Computed values

GaAs(110) (clean surface), surface As atom (bonded to 2 Ga, and to O of the adsorbate; 0.2 Å above the adsorbate-free surface's top heavy atom) beside intact adsorbed RuO4, at a coverage of 0.74/nm² by r²SCAN ΔSCF on r²SCAN+rVV10 geometries (remark: its lab check passed, but had no case like this; partly dissociated, with a bond stretched by over 18%; a bond of the surface opens) => As 3d5/2 chemical shift referenced to the substrate's own As 3d5/2 line 0.50 eV, ΔBE_initial(As 3d5/2) vs. substrate peak 0.39 eV, final-state contribution to the As 3d5/2 core-level shift relative to the substrate peak 0.11 eV